Ca(OH)₂ (space group #15) by r²SCAN -> elastic constant (C11) 85.7 GPa, elastic constant (C12) 43.1 GPa, elastic constant (C13) 37.7 GPa, elastic constant (C22) 106 GPa, elastic constant (C23) 30.3 GPa, elastic constant (C33) 95.6 GPa
barium platinum gold silicide Ba₂Pt₃AuSi₄ (space group #115) by r²SCAN -> elastic constant (C11) 169 GPa, elastic constant (C12) 68.3 GPa, elastic constant (C13) 74.4 GPa, elastic constant (C33) 115 GPa, elastic constant (C44) 60.5 GPa, elastic constant (C66) 24.9 GPa
Ba₆Bi₂PN (space group #14) by r²SCAN+rVV10 -> elastic constant (C46) 1.9 GPa
strontium yttrium fluoride Sr₂YF₈ (space group #2) by r²SCAN -> elastic constant (C45) 1.1 GPa, elastic constant (C46) 8.6 GPa, elastic constant (C56) 6.3 GPa
Ni2P3O10 (space group P21/m) by r²SCAN+U -> elastic constant (C46) 1.4 GPa
Na₂MgSiO₄ (space group #33) by r²SCAN -> elastic constant (C44) 56.9 GPa, elastic constant (C55) 54.2 GPa, elastic constant (C66) 24.0 GPa
Y-Hf-Ru compound YHf₂Ru₃ (space group #123) by r²SCAN -> elastic constant (C11) 342 GPa, elastic constant (C12) 96.4 GPa, elastic constant (C13) 92.3 GPa, elastic constant (C33) 322 GPa, elastic constant (C44) 67.9 GPa, elastic constant (C66) 69.8 GPa
Mn-Ni-Ru-Zn compound MnNiRuZn (space group #99) by r²SCAN -> elastic constant (C11) 244 GPa, elastic constant (C12) 155 GPa, elastic constant (C13) 144 GPa, elastic constant (C33) 218 GPa, elastic constant (C44) 125 GPa, elastic constant (C66) 130 GPa